{"compound": "SiH3CH3 adsorbed on Si-terminated IrSi(011) (axes b < a < c)", "method": "optB88-vdW//rev-vdW-DF2", "remark": "the same calculation in rev-vdW-DF2 missed its lab check", "chemisorption or physisorption energy (negative if bound) [eV]": -0.41, "E_form (ref. CH₄(g), SiH₄(g), H₂(g)) [eV]": -0.17}
{"compound": "monoclinic ZrO2", "space_group": "P21/c", "system": "F on O's site next to Si on Zr's site, charge -1, at a 4-fold site of O, C1 symmetry", "method": "DFT-r2SCAN", "interatomic distance d_Si–O from the defect Si, averaged over 3 adjacent O atoms [Å]": 1.762, "interatomic distance d_F–Zr from the defect F, averaged over 2 adjacent Zr atoms [Å]": 2.196, "total spin magnetic moment [Bohr magnetons]": 0}